Q: What does PBEsol give for Mn segregant at the Ti-terminated Ir(111)/TiN(111) coincidence interface (solute coverage 1 atom per 1.02 nm², 16:13 coincidence cell, 13.9° rotation, TiN strained 0.8% and 0.8%) (remark: the same calculation in r2SCAN missed its lab check; an idealized interface, with no sites tried inside the TiN; the conductor would break within itself first)?
A: The change in ideal work of separation per segregant atom, Rice-Wang thermodynamic model, segregant on the Ir fracture surface (negative if embrittling) is 0.07 eV.

Task: estimate the r²SCAN ΔSCF on r²SCAN+rVV10 geometries result for a C atom (in CH3Ga; bonded to 3 H and Ga) of the adsorbed product of the step O-H* + O-GaMe2* → (O)2GaMe* + CH4 (earlier: GaMe3 binds at O-H and loses Me as CH4) on am-InGaZnO$_{4}$ with a surface OH concentration of 6.9 per nm² (coverage 0.86 × 10¹⁴ cm⁻²) (remark: not checked against measurements; one small patch, and a learned potential made the glass; the surface is metastable, as it has a lower form; the product may have lower forms).
Answer: C 1s core-level shift relative to C bonded to 3 H and Ga in gas-phase GaMe3 -0.45 eV, initial-state part of the C 1s shift (relative to C bonded to 3 H and Ga in gaseous GaMe3) 0.41 eV and final-state (screening) part of the C 1s shift (relative to C bonded to 3 H and Ga in gaseous GaMe3) -0.86 eV

Task: estimate the HSE06 result for a Si vacancy with added H near the interface of SiO2 on the polar faces of 4H-SiC (in the 4H-SiC, 3.2 Å away from interface 1 with SiO$_{2}$, Si face (0001)) (remark: one site in one model; the defect moves or rebonds away from this site; this method missed its lab check).
Answer: E$_{t}$ − E$_{v}$ (+1/-1), 4H-SiC 1.47 eV

Q: What does r²SCAN+rVV10 give for rs-Al$_{0.83}$Sc$_{0.17}$N with 16.7 cation% Ga (σ = 0, single SQS configuration, Al$_{32}$Sc$_{8}$Ga$_{8}$N$_{48}$)?
A: The CN_eff(Al) is 5.9, the average bond length l$_{av}$ of Al is 2.049 angstrom, the CN_eff(Sc) is 5.9, the average bond length l$_{av}$ of Sc is 2.150 angstrom, the CN_eff(Ga) is 5.9 and the average bond length l$_{av}$ of Ga is 2.095 angstrom.

Q: What does ωB97X-D3(BJ) give for gaseous ZrF4 (name: zirconium tetrafluoride)?
A: The zero-point energy E$_{ZP}$ is 0.221 eV, the minimum harmonic frequency ω$_{min}$ is 161 cm-1 and the maximum harmonic vibrational wavenumber is 682 cm-1.

Q: What does r²SCAN give for an In atom (bonded to 5 O at 2.07 to 2.29 Å) (the higher in coupling of 2 such) in amorphous In-Ga oxide (In:Ga = 3:1) (defect-free, quenched sample 2) (remark: such values missed their lab check, which had only other elements; a learned potential made the glass)?
A: The ¹¹⁵In NQCC (C_Q) is 227 MHz and the electric field gradient asymmetry parameter is 0.66.

Q: What does HSE06//r²SCAN+rVV10 give for the reaction HF(g) → F(surface) + 1/2 H2(g) on F adsorbed on clean AlN(10$\bar{1}$0), coverage 13.0 nm⁻² (surface area of 0.93 nm² per cell) (remark: not checked against measurements; a rebuilt layer, which a real surface needn't reach; not fully relaxed)?
A: The mean ΔE$_{rxn}$ from zero up to this coverage is -1.03 eV.

Q: What does r²SCAN+rVV10 give for wurtzite GaN containing 25 at.% indium relative to total cations (σ = 0, single SQS configuration, Ga$_{36}$In$_{12}$N$_{48}$) (remark: not checked against measurements)?
A: The basal-plane static dielectric constant at fixed strain is 10.39 and the static relative permittivity ε$_{r}$ along c at constant strain is 11.53.

Task: estimate the r²SCAN result for N at the coincidence interface between Cu(111) and bcc Ta(110) (1 solute per 0.78 nm², 14:10 surface unit cell match, twist angle 10.2°, Ta strain 3.1% and -2.7%) (remark: not checked against measurements; an idealized interface, with no sites tried inside the Ta; the conductor would break within itself first).
Answer: E$_{seg}$,FS (interstitial site in bulk Cu, solute on the Cu fracture surface, negative if favourable) -0.66 eV

Q: What does harmonic transition-state theory on rev-vdW-DF2 give for Ir(CH$_{2}$CHCH$_{2}$)$_{3}$(ads) → Ir(CH$_{2}$CHCH$_{2}$)$_{2}$(ads) + CH$_{2}$CHCH$_{2}$(ads) on IrSi(011) with Si termination, axes b < a < c (remark: this method missed its lab check on barriers; the barrier may be far too high, as the path may not begin at the reactant's lowest pose; DFT didn't follow the whole path)?
A: The log10 of the forward rate coefficient in s⁻¹ at 200 °C is 4.4, the log10 of the forward rate coefficient in s⁻¹ at 300 °C is 5.9, the log10 of the forward rate coefficient in s⁻¹ at 400 °C is 6.9, the log10 of the reverse rate constant in s⁻¹ at 300 °C, per site at unit coverages is -9.4 and the log10 of the fraction of gas-phase collisions with the surface that lead to reaction at 300 °C is 0.0.

Q: What does r²SCAN+rVV10//rev-vdW-DF2 give for Ru(C6H6)(chd) adsorbed on Ru(10-15) (chd: 1,3-cyclohexadiene) (remark: the same calculation in rev-vdW-DF2 missed its lab check on binding energies; some starts fell apart, so it may be short-lived)?
A: The adsorption Gibbs free energy ΔG$_{ads}$(T, p) at T = 200 °C and p = 10 Pa, harmonic approximation is -3.38 eV, the adsorption Gibbs free energy ΔG$_{ads}$(T, p) at T = 300 °C and p = 10 Pa, harmonic approximation is -3.08 eV and the adsorption Gibbs free energy ΔG$_{ads}$(T, p) at T = 400 °C and p = 10 Pa, harmonic approximation is -2.79 eV.

Q: What does PBE0-D3(BJ)//ωB97X-D3(BJ) give for the gas-phase dissociative ionization e⁻ + SnCl3(NEt2) → SnCl2(NEt2) + Cl⁺ + 2 e⁻ (remark: not checked against measurements)?
A: The thermochemical onset at 0 K is 16.19 eV.

Q: What does transition-state theory on rev-vdW-DF2//r²SCAN+rVV10 give for the reaction CoCp2 → C10H9Co* + H* (by C-H scission; CoCp2 = bis(cyclopentadienyl)cobalt) on Cu2O(100) with 5.6 bridging OH per nm² (a model of copper's native oxide) (1.43 nm² cell, gas at 10 Pa) (remark: this method missed its lab check on sticking probabilities; a higher saddle may lie on the way; with estimated vibrations)?
A: The log10 of the surface reaction rate constant relative to the adsorbed state, k in s⁻¹, T = 250 °C is 1.0.

Q: What does PBEsol ΔSCF on r²SCAN+rVV10 geometries give for a C atom (in C5HF6O2, which has no bond to the surface; bonded to O and 2 C; one of 2 alike) of reacted hexafluoroacetylacetone (enol) (split into C5HF6O2 (with no bond to the surface) and H (on N)) on a-Si$_{3}$N$_{4}$ with 4.3 NH$_{2}$/nm² and 4.3 NH/nm² (coverage 0.86 × 10¹⁴ cm⁻²) (remark: its lab check passed, but had no case like this; one small patch, and a learned potential made the glass; the surface is metastable, as it has a lower form; other products may be lower; less sure, as electrons probably drifted into a level that the hole pulls down)?
A: The C 1s core-electron binding energy (CEBE) from the adsorbate-free substrate's vacuum level on a scale anchored to one measured line is 291.09 eV.

Q: What does r²SCAN+rVV10 give for Ti-substituted Hf$_{0.5}$Zr$_{0.5}$O$_{2}$ (monoclinic, P21/c) with a Ti cation fraction of 6.25% (epitaxially strained to the (111) plane of the polar phase at 0% biaxial strain, in its own lowest-energy orientation, single Hf$_{15}$Zr$_{15}$Ti$_{2}$O$_{64}$ SQS) (remark: the monoclinic phase is strongly distorted)?
A: The CN_eff(Ti) is 5.3, the average bond length l$_{av}$ of Ti is 1.962 angstrom, the CN_eff(Hf) is 6.3, the average bond length l$_{av}$ of Hf is 2.117 angstrom, the CN_eff(Zr) is 6.2 and the average bond length l$_{av}$ of Zr is 2.123 angstrom.

Task: estimate the scalar-relativistic r²SCAN result for a single gas-phase pair of neutral O and Kr atoms (projectile: O, target: Kr at rest, energy: lab frame, scattering: classical, potential: repulsive part, state: lowest found) (remark: not checked against measurements).
Answer: nuclear stopping cross-section ε$_{n}$ at an incident energy of 119 eV 83.0 eV Å², nuclear stopping cross-section ε$_{n}$ at an incident energy of 357 eV 151 eV Å², nuclear stopping cross-section ε$_{n}$ at an incident energy of 1191 eV 238 eV Å² and nuclear stopping cross-section ε$_{n}$ at an incident energy of 3573 eV 316 eV Å²

Task: estimate the r²SCAN+rVV10 result for the reaction CH3* + H* → CH4(g) (recombinative desorption) at two bonded surface atoms (Ga-CH3 and N-H) on otherwise clean Al$_{0.25}$Ga$_{0.75}$N(10$\bar{1}$0) surface (A = 1.29 nm² per surface cell) (remark: not checked against measurements; one random arrangement of the alloy).
Answer: ΔE$_{rxn}$ (separated products) 1.69 eV, reaction energy to the adsorbed products, before desorption 1.42 eV and desorption energy of the gas-phase product 0.27 eV

Q: What does r²SCAN + one-dimensional multiphonon theory with HSE06 coupling give for a Te-on-O substitution in monoclinic zirconia (oxygen site having 3 zirconium neighbours, mean distance 2.09 Å, excess of spin-up over spin-down worth 0 μB at charge 0 and 1 μB at charge -1) (remark: from an extrapolated curve; near or past the s-wave limit, so it only shows fast capture; such values missed their lab check badly, and real capture can be far faster)?
A: The direct nonradiative multiphonon electron capture cross section at T = 300 K, initial charge state 0 is 1.4e-15 cm².

Task: estimate the harmonic transition-state theory on RPBE//rev-vdW-DF2 result for the reaction CNH* → NH* + C* on Al/Sc-terminated Al3Sc(111) (remark: an adsorbed atom has sunk below the surface).
Answer: log10 of the reverse rate constant in s⁻¹ at 300 °C, per site at unit coverages -4.5

Task: estimate the LDA result for tetragonal P42/nmc Hf$_{0.5}$Zr$_{0.5}$O$_{2}$ with Ge substituting 6.25% of the cations (epitaxially strained to the (001) plane of the polar phase at -2% biaxial strain, in its own lowest-energy orientation, single Hf$_{15}$Zr$_{15}$Ge$_{2}$O$_{64}$ SQS) (remark: the same calculation in r2SCAN+rVV10 missed its lab check).
Answer: total energy difference with respect to the Pca2_1 ferroelectric film -13.1 meV per formula unit

Q: What does HSE06 give for a La vacancy defect in hexagonal lanthanum oxide (space group P$\bar{3}$m1) (N↑ − N↓ equivalent to 1 μB at q = 0 and 0 μB at q = -1, higher-lying local minimum at q = -1) (remark: the same atoms are lower as another defect; from an extrapolated curve; such values missed their lab check)?
A: The Franck–Condon energy E$_{FC}$ in final charge state 0, from the ground-state geometry of initial charge state -1 is 1.32 eV and the Huang-Rhys parameter for charge state 0, from the relaxed geometry of charge state -1 is 45.

Task: estimate the scalar-relativistic LDA result for a single gas-phase pair of neutral Mn and Te atoms (most stable electronic state found within the spin-unrestricted approach) (remark: unlike r2SCAN's).
Answer: N$_{α}$ − N$_{β}$ at R = 0.4 Å 1, N$_{α}$ − N$_{β}$ at R = 1 Å 1, N$_{α}$ − N$_{β}$ at R = 1.2 Å 1, N$_{α}$ − N$_{β}$ at R = 1.3 Å 3, N$_{α}$ − N$_{β}$ at R = 1.5 Å 3 and N$_{α}$ − N$_{β}$ at R = 1.6 Å 3

Task: estimate the r²SCAN+rVV10 result for wurtzite AlN with Zn on 8.33% of the cation sites and O on 8.33% of the anion sites (stress-free, one quasi-random Al44Zn4N44O4 cell).
Answer: CN_eff(O) 3.4 and average bond length l$_{av}$ of O 1.901 angstrom

Task: estimate the RPBE//r²SCAN+rVV10 result for the reaction HfCp2Me2 → C12H15Hf* + H* (by C-H scission; HfCp2Me2 = bis(cyclopentadienyl)dimethylhafnium) on clean (001) surface of C54-type TiSi$_{2}$ (A = 1.57 nm² per cell) (remark: not checked against measurements; its electronic state is in doubt; other bonds change too; the slab has a lower form).
Answer: reaction energy to the adsorbed products, relative to the separated reactants 1.36 eV